DFT results

compound, system, functional, remark, result
bare C54-TiSi2(001) slab, "reaction HfCl4 → HfCl3* + Cl* at a full inhibitor layer of aniline (bound by aniline → C6H6N* + H*; 4.5 per nm²), less one molecule per cell,, 1.57 nm² cell", optB88-vdW//r2SCAN+rVV10, "not checked against measurements; the inhibitors move aside, over an unknown barrier; the slab has a lower form", E(adsorbed products) − E(separated reactants) -0.53 eV
amorphous TiO2 with 4.1 OH per nm², "reaction O-[C5H13O2Si]* + HfCl4 → O-HfCl3* + [C5H13O2Si]Cl* at a full inhibitor layer of trimethoxy(propyl)silane (bound by Si(nPr)(OMe)3 + H* → SiC5H13O2* + CH4O; 2.0 per nm²), less one molecule per cell,, 1.46 nm² cell", HSE06-D3(BJ)//r2SCAN+rVV10, not checked against measurements; one patch of a glass that a learned potential made; other bonds change too, E(adsorbed products) − E(separated reactants) -0.87 eV
amorphous HfO2 surface bearing 6.7 OH groups per nm², "reaction O-[C3H9Si]* + MoO2Cl2 → O-MoOCl2(O[C3H9Si])* at a full inhibitor layer of (dimethylamino)trimethylsilane (bound by SiMe3(NMe2) + H* → SiC3H9* + C2H7N; 2.5 per nm²), 1.19 nm² cell", rev-vdW-DF2//r2SCAN+rVV10, not checked against measurements; one patch of a glass that a learned potential made, E(adsorbed products) − E(separated reactants) -0.85 eV
the reaction Ta(NH)Cl2* → Ta(HCl)NCl* on N-terminated ε-TaN(10-11), -, optB88-vdW//rev-vdW-DF2, this method puts whole depositions too far uphill, reaction energy with each species adsorbed separately 2.41 eV
α-cristobalite SiO2(101) with single silanols (one OH per surface Si) at 4.9 per nm², "reaction O-SiMe3* + Hf(NEtMe)4 → O-Hf(NEtMe)3* + SiMe3(NEtMe) (inhibitor's displacement; following O-H* + SiMe3(NMe2) → O-SiMe3* + HNMe2; the grafted Si is bonded to one O of the surface), 1.63 nm² cell", rev-vdW-DF2//r2SCAN+rVV10, not checked against measurements; other bonds change too, "reaction energy from separated reactants to separated products -1.72 eV; reaction energy from separated reactants to adsorbed products, before desorption -0.67 eV"
reaction Ru(CH2CHCHCH)(PhEt)* → Ru(PhEt)* + CH2CHCHCH* on Ru(10-15), PhEt: ethylbenzene, RPBE//rev-vdW-DF2, this method puts whole depositions too far uphill, reaction energy with each species adsorbed separately -0.03 eV
decomposition step of surface-bound cyclic CH(SiCl3)CHCHCHCH to cyclic CH(SiCl2)CHCHCHCH plus adsorbed Cl on Co/Si-terminated CoSi2(110), -, optB88-vdW//rev-vdW-DF2, not checked against measurements, reaction energy with each species adsorbed separately -0.69 eV
*SiH2I → *SiH2 + *I on the Ni/Si-terminated NiSi(111) facet, -, rev-vdW-DF2, not checked against measurements, reaction energy with each species adsorbed separately -0.55 eV
elementary step cyclo[CH(SiI3)CHCHCHCH]_ads → Cp_ads + SiI3_ads at the silicon-terminated TaSi2(10-12) surface, -, r2SCAN+rVV10//rev-vdW-DF2, not checked against measurements, reaction energy with each species adsorbed separately -0.56 eV
amorphous Al2O3 surface bearing 7.2 OH groups per nm², "reaction Ru(tmm)(CO)3 → Ru(tmm)(CO)2* + CO (Ru(tmm)(CO)3 = tricarbonyl(trimethylenemethane)ruthenium) at a full inhibitor layer of bis(dimethylamino)dimethylsilane (bound by SiMe2(NMe2)2 + H* → SiC4H12N* + C2H7N; 1.8 per nm²), 1.11 nm² cell", r2SCAN+rVV10, not checked against measurements; one patch of a glass that a learned potential made; the slab has a lower form, E(adsorbed products) − E(separated reactants) 1.36 eV; reaction energy from the separated reactants to the separated products 1.56 eV
"model native oxide of Cu: Cu2O(100), bridging OH coverage 5.6 per nm²", "reaction Ru(tmm)(CO)3 → Ru(tmm)(CO)2* + CO (Ru(tmm)(CO)3 = tricarbonyl(trimethylenemethane)ruthenium) at a full inhibitor layer of 3-hexyne (bound by hexyne + H* → C6H11*; 2.8 per nm²), 1.43 nm² cell", rev-vdW-DF2//r2SCAN+rVV10, not checked against measurements; the separated products may be too high, reaction energy from the separated reactants to the separated products 2.18 eV
"disordered RuO2/Ru(0001) with 3.8 OH nm⁻², a stand-in for ruthenium's native oxide", "reaction MoOF4 → MoOF3* + F*, 1.57 nm² cell", rev-vdW-DF2//r2SCAN+rVV10, not checked against measurements; its electronic state is in doubt; one patch of a glass that a learned potential made, E(adsorbed products) − E(separated reactants) -0.82 eV